Calculated properties

| Formula | Symmetry | Theory | Hydrostatic bulk modulus [GPa] |
|---|---|---|---|
| Cu$_{3}$WTe$_{4}$ | P$\bar{4}$3m | r²SCAN+rVV10 | 26.5 |